Q: What does harmonic transition-state theory on r2SCAN+rVV10//rev-vdW-DF2 give for the dissociation of adsorbed CHNH into adsorbed CH and NH on the Al-terminated NiAl(100) surface (remark: the same calculation in rev-vdW-DF2 missed its lab check on barriers)?
A: The decadic logarithm of the forward rate coefficient in s⁻¹ at 200 °C is 1.8, the decadic logarithm of the forward rate coefficient in s⁻¹ at 300 °C is 3.9, the decadic logarithm of the forward rate coefficient in s⁻¹ at 400 °C is 5.4 and the lg(k_rev/s⁻¹) at 300 °C, site-normalised, unit coverages is 1.9.